formula, space group, functional, mixing energy relative to CuAlO2 and CuScO2 in the R-3m structure [meV per atom]
Cu3ScAl2O6, C2/m, LDA, 31.91